| compound | space group | system | functional | remark | result |
|---|---|---|---|---|---|
| GaAlN2 | P3m1 | (11-20) surface, 6.2 Å film | DFT (LDA) | - | average nearest-neighbor distance 1.831 Å; z_max − z_min of the slab's atomic positions 4.762 Å; shortest interatomic distance 1.785 Å |
| SiC | P3m1 | (11-20) surface, 7.7 Å film | DFT-PBE | - | average nearest-neighbor distance 1.734 Å; z_max − z_min of the slab's atomic positions 6.410 Å; shortest interatomic distance 1.361 Å |
| AlBN2 | P3m1 | (11-20)-oriented surface, 10.0 Å thick film | DFT-PBEsol | - | average nearest-neighbor distance 1.599 Å; z_max − z_min of the slab's atomic positions 8.879 Å; shortest interatomic distance 1.442 Å |
| CaMnSn | P4/nmm | (100)-oriented surface, 8.9 Å thick film | DFT-PBEsol | not the ground state | average nearest-neighbor distance 2.766 Å; z_max − z_min of the slab's atomic positions 6.775 Å; shortest interatomic distance 2.608 Å |
| face-centered cubic Rh | - | (110)-oriented surface, 6.7 Å thick film | DFT-PBEsol | - | average nearest-neighbor distance 2.573 Å; z_max − z_min of the slab's atomic positions 5.115 Å; shortest interatomic distance 2.558 Å |
| Li2CrO3 | C2/c | (001)-oriented surface, 4.7 Å thick film | DFT-PBE | - | average nearest-neighbor distance 1.835 Å; z_max − z_min of the slab's atomic positions 3.973 Å; shortest interatomic distance 1.720 Å |
| RuNiAl2 | P4/mmm | (110) surface, 10.5 Å film | DFT-PBEsol | - | average nearest-neighbor distance 2.487 Å; z_max − z_min of the slab's atomic positions 8.430 Å; shortest interatomic distance 2.416 Å |
| Hf2TiC3 | Immm | (001)-oriented surface, 9.6 Å thick film | DFT-PBEsol | - | average nearest-neighbor distance 2.160 Å; z_max − z_min of the slab's atomic positions 7.739 Å; shortest interatomic distance 2.110 Å |
| YScInN3 | I4mm | (110)-oriented surface, 9.4 Å thick film | DFT-r2SCAN | - | average nearest-neighbor distance 2.247 Å; z_max − z_min of the slab's atomic positions 7.208 Å; shortest interatomic distance 2.153 Å |
| LuTlAsCl | R3m | sheet, 2 layers | PBE+D3(BJ) | - | average nearest-neighbor distance 2.818 Å; vertical distance between the top and bottom atoms 13.07 Å; mean interlayer distance 8.121 Å |
| HfPdBi | I4mm | (110)-oriented surface, 9.6 Å thick film | DFT-PBE | - | average nearest-neighbor distance 2.808 Å; z_max − z_min of the slab's atomic positions 7.564 Å; shortest interatomic distance 2.606 Å |
| K | Im-3m | (110) surface, 7.4 Å film | DFT-PBEsol | doubtful | average nearest-neighbor distance 4.425 Å; shortest interatomic distance 4.425 Å |
| TiVTe4 | P2/m | atomically thin sheet, 2L | PBE+D3(BJ) | - | average nearest-neighbor distance 2.710 Å; vertical distance between the top and bottom atoms 9.978 Å; mean interlayer distance 6.445 Å |
| RuTe2 | Pa-3 | (001)-oriented surface, 12.8 Å thick film | DFT-PBEsol | - | average nearest-neighbor distance 2.591 Å; z_max − z_min of the slab's atomic positions 11.17 Å; shortest interatomic distance 2.524 Å |
| tetragonal SnF2 | - | (001)-oriented surface, 10.3 Å thick film | DFT-PBEsol | - | average nearest-neighbor distance 2.089 Å; z_max − z_min of the slab's atomic positions 8.084 Å; shortest interatomic distance 2.062 Å |
| ordered GaP0.5Sb0.5 | P3m1 | (11-20)-oriented surface, 8.3 Å thick film | DFT-PBE | - | average nearest-neighbor distance 2.435 Å; z_max − z_min of the slab's atomic positions 7.254 Å; shortest interatomic distance 2.331 Å |
| ScV2N2Br | P-6m2 | (11-20) surface, 4.7 Å film | DFT-PBE | - | average nearest-neighbor distance 2.053 Å; z_max − z_min of the slab's atomic positions 5.261 Å; shortest interatomic distance 1.853 Å |
| LaOF | F-43m | (110)-oriented surface, 10.2 Å thick film | DFT-PBE | - | average nearest-neighbor distance 2.405 Å; z_max − z_min of the slab's atomic positions 8.608 Å; shortest interatomic distance 2.287 Å |
| gamma-TiAl | - | (110)-oriented surface, 10.0 Å thick film | DFT-PBE | - | average nearest-neighbor distance 2.789 Å; z_max − z_min of the slab's atomic positions 7.910 Å; shortest interatomic distance 2.773 Å |
| Bi2InSbTe6 | Pm | sheet, 1 layer | PBE+D3(BJ) | - | average nearest-neighbor distance 3.002 Å; vertical distance between the top and bottom atoms 7.433 Å; a-axis lattice constant 4.293 Å; cell parameter along the b axis 7.437 Å |
| Sn3SeTe2 | P-3m1 | (10-10)-oriented surface, 11.3 Å thick film | DFT-PBEsol | - | average nearest-neighbor distance 2.930 Å; z_max − z_min of the slab's atomic positions 10.21 Å; shortest interatomic distance 2.805 Å |
| orthorhombic IrSi | - | (100)-oriented surface, 5.5 Å thick film | DFT-PBEsol | - | average nearest-neighbor distance 2.359 Å; z_max − z_min of the slab's atomic positions 4.650 Å; shortest interatomic distance 2.349 Å |
| B2 MnRh | - | (110)-oriented surface, 16.7 Å thick film | DFT (LDA) | - | average nearest-neighbor distance 2.523 Å; z_max − z_min of the slab's atomic positions 14.73 Å; shortest interatomic distance 2.440 Å |
| NbVP2 | Imm2 | (010)-oriented surface, 9.9 Å thick film | DFT-PBE | - | average nearest-neighbor distance 2.421 Å; z_max − z_min of the slab's atomic positions 8.281 Å; shortest interatomic distance 2.358 Å |